Calculated properties

amorphous In-Ga-Zn oxide (In:Ga:Zn = 2:1:3), O atom (neighbours Zn at 1.85 Å (which has 3 O), Zn at 1.93 Å (4 O), In at 2.07 Å (5 O); 3.37 Å from the defect) at an O vacancy (charge +2; the missing O was bonded to 1 Ga and 3 Zn; nearest metals Zn at 2.3 Å, Zn at 2.4 Å, Zn at 2.6 Å, Ga at 3.0 Å and Zn at 3.4 Å); LAK on r²SCAN geometries (remark: such values missed their lab check; a learned potential made the glass); quadrupole coupling C_Q of ¹⁷O 4.37 MHz; field-gradient asymmetry η 0.30
a free-standing (001) film of 8 cation layers cut from α-PbO2-type (Pbcn) GeO2, indexed on a 4.3 × 5.3 × 4.8 Å cell, bare; r²SCAN+rVV10 (remark: not checked against measurements; the k-mesh can miss a band edge); electron affinity (from the bulk band edge, mean of both faces) 6.30 eV
amorphous indium gallium oxide with an atomic In:Ga ratio of 1:2, O atom (of a hydroxyl; neighbours Ga at 2.08 Å (which has 5 O), Ga at 2.13 Å (5 O), In at 2.20 Å (6 O); H at 1.000 Å; 1.0 Å from the defect) at interstitial H (charge +1; as a hydroxyl; nearest metals In at 2.5 Å, In at 2.5 Å, In at 2.7 Å, Ga at 2.7 Å and Ga at 2.7 Å); r2SCAN (remark: such values missed their lab check; a learned potential made the glass); quadrupole coupling C_Q of ¹⁷O -4.86 MHz; field-gradient asymmetry η 0.55
monoclinic ZrO2(010) between TiN(001) electrodes with 5.5 more O per nm², O atom (bonded to 1 C at 1.30 Å, 1 Ti at 2.08 Å and 1 Zr at 2.18 Å; bonded to the added C; 1.7 Å into the monoclinic ZrO2(010) from the electrode's outer plane) at interstitial C (1.3 Å outside the electrode's outer plane) in a stack; PBEsol ΔSCF on r²SCAN geometries (remark: atoms' shifts narrowly missed their lab check; one small model of the interface; the oxide's binding energies are probably too high); core-level O 1s binding energy (from the Fermi level, calibrated to one measured line) 532.54 eV
product adduct in the gas-phase ligand-exchange reaction of ReF6 with AlH(CH3)2 to give ReHF5 and Al(CH3)2F, in the doublet electronic state; r²SCAN-D4//ωB97X-D3(BJ) (remark: not checked against measurements; strong spin-orbit coupling is left out); enthalpy at 298 K relative to the separated reactants -212.2 kJ/mol
indium aluminum arsenide (InAl3As4) (space group P-43m, cubic), bromine substitutional on arsenic, alloy with an ordered atomic arrangement; DD-RSH-CAM; highest stable charge 2 e; lowest stable charge 0.00 e
reaction RhF6* + H* → RhF5* + HF* on Rh(111) precovered with 9.9 H per nm², periodic surface cell of 1.01 square nanometres; rev-vdW-DF2 (remark: this method missed its lab check on clean surfaces' barriers; the barrier may be too low, as DFT didn't follow the whole path; DFT didn't follow the whole path); activation barrier from the separately adsorbed reactants 0.83 eV
bismuth-doped diamond (Fd-3m, 0.781% of C sites substituted, 1.4×10²¹ cm⁻³), neutral dopants in a periodic supercell, undoped r2SCAN lattice parameters, without SOC; LAK on r²SCAN geometries (remark: not checked against measurements; its carriers are neither clearly free nor bound); shift on doping of the lowest level into which the valence band edge splits (minority spin) -0.708 eV; spectral weight of the lowest level into which the valence band edge splits (minority spin) 24 %; shift on doping of the second-lowest level into which the valence band edge splits (minority spin) 0.266 eV; spectral weight of the second-lowest level into which the valence band edge splits (minority spin) 72 %